Calculated properties

ωB97X-D3(BJ) run on gaseous Mg(SiMe3)2, name: bis(trimethylsilyl)magnesium finished: net Hirshfeld charge on the Mg atom = 0.44 e, Hirshfeld charge on each trimethylsilyl ligand = -0.22 e